| Formula | Space group | Case | measured | Method | Result |
|---|---|---|---|---|---|
| ScGaO₃ | R3c, no. 161 | - | - | PBEsol | density 5.088 g/cm³; mean distance to the nearest neighbour 1.960 Å; lattice constant a 5.173 Å; lattice constant c 13.75 Å; mean distance from the Sc site to its 6 nearest neighbours 2.114 Å |
| ordered Hf₀.₇₅Ti₀.₂₅S₂ | Cmmm, no. 65 | - | - | PBEsol | density 6.245 g/cm³; mean distance to the nearest neighbour 2.560 Å; lattice constant a 7.875 Å; lattice constant b 12.31 Å; lattice constant c 4.606 Å; mean distance from the S site to its first shell of neighbours 2.853 Å |
| Ge3ZrTi2O9 | P4/mmm | - | - | r2SCAN | density 4.914 g/cm³; mean distance to the nearest neighbour 2.085 Å; lattice constant a 3.969 Å; lattice constant c 11.77 Å; mean distance from the Ge site to its 12 nearest neighbours 2.799 Å |
| Mn₂Co₄SnSb | R-3m, no. 166 | - | - | LDA | density 9.724 g/cm³; mean distance to the nearest neighbour 2.518 Å; lattice constant a 4.137 Å; lattice constant c 20.26 Å; mean distance from the Sn site to its 8 nearest neighbours 2.546 Å |
| Sc₂Ti₂S₇ | C2/m, no. 12 | - | - | PBEsol | density 2.675 g/cm³; mean distance to the nearest neighbour 2.334 Å; lattice constant a 7.412 Å; lattice constant b 10.96 Å; lattice constant c 6.305 Å; β of the conventional cell 96.33 ° |
| InAlSbAs | P3m1, no. 156 | - | - | r2SCAN | density 4.869 g/cm³; mean distance to the nearest neighbour 2.604 Å; lattice constant a 4.316 Å; lattice constant c 21.47 Å; mean distance from the Sb site to its 4 nearest neighbours 2.732 Å |
| NbVReWS₈ | Pmm2, no. 25 | - | - | r²SCAN+D3(BJ) | density 5.995 g/cm³; mean distance to the nearest neighbour 2.380 Å; lattice constant a 3.232 Å; lattice constant b 11.94 Å; lattice constant c 5.532 Å; mean distance from the V site to its 6 nearest neighbours 2.361 Å |
| TiZr2O6 | Immm | - | - | LDA | density 5.982 g/cm³; mean distance to the nearest neighbour 2.100 Å; lattice constant a 3.516 Å; lattice constant b 4.944 Å; lattice constant c 10.42 Å; mean distance from the Ti site to its 8 nearest neighbours 2.094 Å |
| ZrWSe₂Te₂ | P3m1, no. 156 | - | - | PBE+D3(BJ) | density 8.100 g/cm³; mean distance to the nearest neighbour 2.706 Å; lattice constant a 3.454 Å; lattice constant c 27.31 Å; mean distance from the Zr site to its 6 nearest neighbours 2.844 Å |
| zinc-blende indium monobismuthide | - | under biaxial strain of +3% in the (110) plane | - | PBEsol | density 6.912 g/cm³; mean distance to the nearest neighbour 2.924 Å; shortest distance from Bi to its first shell of neighbours 2.924 Å; longest distance from Bi to its first shell of neighbours 2.950 Å; strain normal to the (110) plane -2.571 % |
| beta-carborundum | - | under biaxial strain of +0.5% in the (001) plane | unstrained SiC (β, cubic, F-43m): density = 3.21 g/cm³ (theoretical) | PBEsol | density 3.195 g/cm³; mean distance to the nearest neighbour 1.892 Å; shortest distance from Si to its first shell of neighbours 1.892 Å; longest distance from Si to its first shell of neighbours 1.892 Å; strain normal to the (001) plane -0.354 % |
| Li₂MgC₂O₆ | R-3, no. 148 | - | - | PBEsol | density 2.627 g/cm³; mean distance to the nearest neighbour 1.488 Å; lattice constant a 4.697 Å; lattice constant c 15.71 Å; mean distance from the Li site to its 6 nearest neighbours 2.243 Å |
| Ga₂SbBr | R-3m, no. 166 | - | - | PBEsol | density 5.693 g/cm³; mean distance to the nearest neighbour 2.856 Å; lattice constant a 4.145 Å; lattice constant c 20.07 Å; mean distance from the Br site to its 6 nearest neighbours 3.066 Å |
| α-quartz SiO2 | P3221 | - | density = 2.65 g/cm³ (α-quartz (low quartz)), a = 4.9, c = 5.397 Å (α-quartz, single crystal) | PBEsol | density 2.578 g/cm³; mean distance to the nearest neighbour 1.621 Å; lattice constant a 4.958 Å; lattice constant c 5.453 Å; mean distance from the Si site to its 4 nearest neighbours 1.623 Å |
| A15 vanadium-gallium | - | uniaxial [001] strain of +0.75% | unstrained V3Ga (Pm-3n): density = 6.64 g/cm³ (x-ray lattice parameters) | PBE | density 6.722 g/cm³; mean distance to the nearest neighbour 2.455 Å; shortest distance from V to its first shell of neighbours 2.368 Å; longest distance from V to its first shell of neighbours 2.952 Å; mean transverse strain -0.257 % |
| YAuTi2O6 | Pmn21 | - | - | r2SCAN | density 6.647 g/cm³; mean distance to the nearest neighbour 1.950 Å; lattice constant a 7.355 Å; lattice constant b 5.985 Å; lattice constant c 5.421 Å; mean distance from the Au site to its 3 nearest neighbours 2.254 Å |
| GaB₂Sb₃ | Cc, no. 9 | - | - | PBEsol | density 6.029 g/cm³; mean distance to the nearest neighbour 2.329 Å; lattice constant a 6.754 Å; lattice constant b 11.74 Å; lattice constant c 6.705 Å; β of the conventional cell 108.9 ° |
| Sr₂RuTaO₆ | P4/mmm, no. 123 | - | - | PBEsol | density 7.305 g/cm³; mean distance to the nearest neighbour 2.113 Å; lattice constant a 3.986 Å; lattice constant c 7.916 Å; mean distance from the Ta site to its 6 nearest neighbours 1.978 Å |
| hafnium mononitride | F-43m, no. 216 | - | HfN (fcc, Fm-3m): density = 13.84 g/cm³ (theoretical density) | PBEsol | density 11.13 g/cm³; mean distance to the nearest neighbour 2.105 Å; lattice constant a 4.860 Å; shortest distance from Hf to another atom 2.105 Å |
| Sn₂LaTaO₆ | C2/m, no. 12 | - | - | PBEsol | density 7.077 g/cm³; mean distance to the nearest neighbour 2.080 Å; lattice constant a 9.856 Å; lattice constant b 5.692 Å; lattice constant c 6.528 Å; β of the conventional cell 123.2 ° |
| BaAg₂Se₂ | P-3m1, no. 164 | - | - | PBE | density 6.210 g/cm³; mean distance to the nearest neighbour 2.878 Å; lattice constant a 4.584 Å; lattice constant c 7.508 Å; mean distance from the Se site to its 7 nearest neighbours 2.995 Å |
| Mg₄NAsCl₂ | I-4m2, no. 119 | - | - | PBEsol | density 3.033 g/cm³; mean distance to the nearest neighbour 2.354 Å; lattice constant a 4.969 Å; lattice constant c 11.40 Å; mean distance from the As site to its 6 nearest neighbours 2.615 Å |
| HfSi | Cmcm | - | HfSi (FeB type, Pnma): density = 10.27 g/cm³ | PBE | density 8.526 g/cm³; mean distance to the nearest neighbour 2.724 Å; lattice constant a 3.742 Å; lattice constant b 6.461 Å; lattice constant c 6.657 Å; mean distance from the Hf site to its 10 nearest neighbours 3.047 Å |
| Ba₂ZrPbO₆ | P4/mmm, no. 123 | - | - | PBEsol | density 7.345 g/cm³; mean distance to the nearest neighbour 2.266 Å; lattice constant a 5.970 Å; lattice constant c 4.244 Å; mean distance from the Zr site to its 6 nearest neighbours 2.084 Å |